## Sc4HfTiO10 [Amm2]
TM results
remark: doubtful: it includes the strain energy of another functional's geometry
alloy formation enthalpy from the Cmcm parent compounds Sc2TiO5 and Sc2HfO5: 1.625 meV atom⁻¹